First-principles data

Q: What does GGA-PBE give for the tantalum chromium carbide TaCrC2 (space group P-6m2) (pressure: 5 GPa)?
A: The change in volume is -1.934 %.

Task: estimate the GGA-PBEsol result for the ruthenium cobalt nickel silicide RuCoNiSi6 (space group P3m1) (pressure: 4.5 GPa).
Answer: change in volume -2.367 %

Task: estimate the GGA-PBE result for MoNbCN (space group R3m) (pressure: 12 GPa).
Answer: change in volume -3.882 %

Task: estimate the rev-vdW-DF2 result for Si3C2Sn (space group P3m1) (pressure: 8 GPa).
Answer: change in volume -8.450 %

Task: estimate the GGA-PBEsol result for 4H-SiC (pressure: 10 GPa).
Answer: change in volume -4.064 %

Q: What does GGA-PBEsol give for Ni3Cu4 intermetallic (space group I4/mmm) (pressure: 4 GPa)?
A: The change in volume is -1.981 %.

Task: estimate the GGA-PBEsol result for LaSb2FeO6 (space group R3) (at 7.5 GPa).
Answer: change in volume -10.72 %

Q: What does GGA-PBEsol give for K2Na2OI2 (space group I4/mmm) (pressure: 2 GPa)?
A: The change in volume is -8.784 %.